Computed values

PBEsol gives hexagonal ZnTe [P6422, no. 181] (at p = 6 GPa) a direction-averaged hole mass mh (harmonic mean) of 0.186 m₀. Experiment gives ZnTe (phase not stated) at ambient pressure a hole mass of 0.6 m_e (directional geometric average mass).